Compound; Case; Theory; Nearest-neighbour distance dNN of Cl (neighbour: In), charge -1 [Å]; Magnitude of the Cl displacement from its lattice site for defect charge -1 [Å]
gamma-InSe; Cl_Se, Wyckoff 3a site, 3-fold coordinated by In, mean neighbour distance 2.65 Å; DD-RSH-CAM; 2.47; 0.86